First-principles data

With PBEsol, we obtain for AlTaN2O in C2/m (+2.4% biaxial strain in the (001) plane, other dimensions held) a calculated smallest direct gap of 1.393 eV. With PET-MAD-S 1.6+D3(BJ) (machine-learned potential), we obtain for trigonal tin nitride in P31c, no. 159 a shear modulus (Hill average) of 45.99 GPa, a Young's modulus (Hill average) of 122.2 GPa, an elastic constant C11 of 184.5 GPa, an elastic constant C12 of 90.33 GPa, an elastic constant C13 of 83.00 GPa and an elastic constant C33 of 185.8 GPa. Experiment gives Sn3N4 (γ, spinel, Fd-3m) a shear modulus of 64 GPa (nanoindentation).